Simulation summary

| Compound | Symmetry | Case | Theory | Remark | Result | experiment |
|---|---|---|---|---|---|---|
| the aqueous cleavage of the Si-H bond of Si(SiH3)2(OH)-H (a cluster model of silicon) by OH⁻ with N(CH3)4⁺ | - | 3 further explicit waters, etchant at 1 mol/L, its parts already together, associative path | r2SCAN-D4/SMD//B3LYP-D4 | this method missed its lab check; in ωB97M-V/SMD it lies below a neighboring minimum, so is no barrier from that side | TS3 free energy referenced to the free reactants (H transfer, 25 °C) 2.3 kJ/mol | - |
| subsurface B_i in NiAl(100) (Al termination) | - | B: 1.5 at./nm², strongest-binding site ≤ 2.15 Å deep | RPBE on rescaled rev-vdW-DF2 geometries | the same calculation in rev-vdW-DF2 missed its lab check on pure metals; a host atom moved far off its site; metastable, as a structure with a displaced host atom lies lower | ΔE vs. B(ads) 1.83 eV | - |
| (331) Pt surface | Fm-3m, #225 | miscut from (111), without reconstruction | LDA on rescaled PBEsol geometries | not checked against measurements | work function Φ 5.8 eV | work function = 5.12 eV (single crystal, (331) face, field emission) |
| bromine solute at the Σ5 (310)[001] coincidence-site-lattice symmetric tilt boundary in bcc molybdenum | - | 1 solute atom per 0.78 nm² | RPBE | only its sign in r2SCAN was checked against measurements | solute-induced change in the work of separation per solute atom in the Rice-Wang model, lowest-energy site on either fracture surface (negative = embrittling) -4.94 eV | - |